{"formula": "FePdRh(110) slab", "sg": "P4/nmm, #129", "case": "5.7 Å thick", "xc": "r2SCAN meta-GGA", "magnetic moment [Bohr magnetons per atom]": 1.44}
{"formula": "AlAsGaSb", "sg": "R3m, #160", "xc": "GGA-PBEsol", "V/N [Å3/atom]": 25.8}
{"formula": "KLiMgO2", "sg": "C2/m", "xc": "r²SCAN+rVV10", "calculated width of the largest electronic gap close to E_F [eV]": 4.250, "calculated energy of the lowest unoccupied state relative to the highest occupied state [eV]": 4.250}
{"formula": "CaMgAuAl", "sg": "C2/m", "case": "(001) surface, 7.6 Å film", "xc": "HSE06 hybrid DFT", "electron work function [eV]": 3.26}
{"formula": "InNiY", "sg": "P31m, #157", "case": "Hf at the Y position, substituted fraction x = 1/9", "xc": "GGA-PBEsol", "mean density of states in a window of roughly ±0.4 eV centred on E_F [states/eV per atom]": 0.688}
{"formula": "AlBaSi2Zn(100) slab", "sg": "I-4m2, #119", "case": "6.7 Å thick", "xc": "r2SCAN meta-GGA", "average nearest-neighbour interatomic distance [Å]": 2.698, "height difference between the highest and lowest nuclei in the film [Å]": 4.777, "shortest nearest-neighbor distance [Å]": 2.493}
{"formula": "KInSbH", "sg": "R3m", "xc": "HISS", "CBM effective mass [m₀]": 0.11}
{"formula": "PtSr2Zn", "sg": "P2_1/m, #11", "xc": "r²SCAN+SOC", "mean density of states in a window of roughly ±0.2 eV centred on E_F [states/eV per atom]": 0.520}
{"formula": "TiPd", "sg": "P4/mmm", "case": "Co substituting for Pd, 1 in 16", "xc": "r2SCAN meta-GGA", "energy of substitution [eV]": 0.91}
{"formula": "AgCrSrTe3", "sg": "P2_1/m, #11", "xc": "HSE06 hybrid DFT", "remark": "doubtful: it includes the strain energy of another functional's geometry", "enthalpy of formation [eV per atom]": -0.86}
{"formula": "Ge2Nb3(100) slab", "sg": "P4/mbm, #127", "case": "3.4 Å thick", "xc": "r²SCAN+D3(BJ)", "electron work function [eV]": 4.34}
{"formula": "InScZn", "sg": "P6_3mc, #186", "xc": "HSE06 hybrid DFT", "mean density of states in a window of roughly ±0.4 eV centred on E_F [states/eV per atom]": 0.204}